Simulation summary

r2SCAN run on Al3 As1 N2 (Cmc2₁, orthorhombic), (001) biaxial strain, ε = +1.5% finished: effective mass of electrons = 0.34 m₀
HSE06 run on B1 Li1 Se2 (I4̄2d, tetragonal), uniaxial ε_[001] = -1.5%, ε⊥ = 0 finished: effective mass of electrons = 0.38 m₀
rev-vdW-DF2 run on NiPS3 (C2/m), +3% uniaxial strain along [100] (remark: doubtful: the gap is so narrow that the bands may be inverted) finished: effective mass of electrons = 1.25 m₀
HSE06 run on F2 Mn1 Sn2 Te2 (P4̄m2, tetragonal) finished: effective mass of electrons = 0.29 m₀
PBEsol run on Br1 Cl2 I1 Li4 (I4̄, tetragonal) finished: effective mass of electrons = 0.45 m₀
PBEsol run on C1 K1 N5 O2 (Cc, monoclinic), (001) plane strained biaxially by -1.5%, remaining dimensions unchanged (remark: doubtful) finished: effective mass of electrons = 5.34 m₀
PBEsol run on Ti3WN6 (Cmc21) finished: effective mass of electrons = 1.13 m₀
r2SCAN+D3(BJ) run on Ga2 S1 Te2 (C2/m, monoclinic), sheared by +3.6% between the [001] and [010] axes (remark: doubtful) finished: effective mass of electrons = 0.30 m₀
HSE06+D3 run on VS2H (R3m) finished: effective mass of electrons = 0.84 m₀
r2SCAN run on Cr1 Rb1 Te2 (C2/c, monoclinic) (remark: doubtful) finished: effective mass of electrons = 1.24 m₀
WC run on Pb1 S1 (R3m, rhombohedral) finished: effective mass of electrons = 0.71 m₀; vs experiment: Pb1 S1 (Fm-3m): electron mass 0.1 m_e
r2SCAN run on Al2 Ba1 O6 Sn1 (R3̄, rhombohedral), lattice fixed to that of BaAl₂PbO₆ finished: effective mass of electrons = 0.44 m₀
r2SCAN run on CsYHgSe3 (Cmcm) finished: effective mass of electrons = 0.27 m₀
GLLB-SC run on Ge3 Se3 Sn1 Te1 (Pm, monoclinic), sheared by +2.25% between the [010] and [100] axes finished: effective mass of electrons = 0.25 m₀
LDA run on Li2NbVS4 (P-6m2) (remark: doubtful: the result may have an error that comes from the set-up or the analysis) finished: effective mass of electrons = 0.84 m₀
rVV10 run on C₁₀H₁₂As₂O₄ (P1̄, triclinic) finished: effective mass of electrons = 1.95 m₀
LDA run on O1 Se1 Sn1 (P3₁, trigonal), (0001) biaxial strain, ε = +0.5% finished: effective mass of electrons = 0.27 m₀
r2SCAN run on Al2B2P3Sb (R3m) finished: effective mass of electrons = 0.36 m₀
LAK run on Al7 As4 Sb3 (R3, rhombohedral), uniaxial [0001] strain of +2.4% finished: effective mass of electrons = 0.35 m₀
SOGGA11 run on wurtzite ZnSe, uniaxial [112̄0] strain of -1.5% finished: effective mass of electrons = 0.14 m₀; vs experiment: unstrained ZnSe (F-43m): electron mass 0.16 m_e (298 K, density-of-states)
TASK run on Be1 Cd7 S6 Se2 (P3m1, trigonal), (112̄0) biaxial strain, ε = +2% finished: effective mass of electrons = 0.22 m₀
PBEsol run on baddeleyite-type TiO2 (P21/c), +3% uniaxial strain along [010], other dimensions held finished: effective mass of electrons = 1.56 m₀; vs experiment: unstrained TiO2 (anatase, I41/amd): electron mass 1 m_e (single crystal)
rev-vdW-DF2 run on O1 S8 (Pca2₁, orthorhombic), at 8 gigapascals finished: effective mass of electrons = 0.98 m₀
r2SCAN+D3(BJ) run on C₁₄H₁₄N₄O₄ (P1̄, triclinic), (100) biaxial strain, ε = +4.5% (remark: doubtful) finished: effective mass of electrons = 6.00 m₀
MS2 run on Cu1 K1 Se1 (P4/nmm, tetragonal) finished: effective mass of electrons = 0.15 m₀
optPBE-vdW run on Cu1 F4 Pb1 (C2/m, monoclinic) (remark: doubtful) finished: effective mass of electrons = 2.13 m₀
mBJ run on xenotime-type ScPO₄ (remark: doubtful) finished: effective mass of electrons = 6.77 m₀
GLLB-SC run on Hf5SnN8 (F-43m) finished: effective mass of electrons = 0.41 m₀
r2SCAN+rVV10 run on Al5 As2 Ga1 P4 (Cm, monoclinic), (001) biaxial strain, ε = +2% finished: effective mass of electrons = 0.27 m₀
r2SCAN run on O12 W1 Y6 (R3̄, rhombohedral), uniaxial [0001] strain of +2% (remark: doubtful) finished: effective mass of electrons = 5.85 m₀
r2SCAN run on orthorhombic BaSi₂, (100) plane strained biaxially by +3.6%, remaining dimensions unchanged finished: effective mass of electrons = 0.46 m₀
PBEsol run on Bi1 Cs1 Li1 Tl1 (R3m, rhombohedral) finished: effective mass of electrons = 0.25 m₀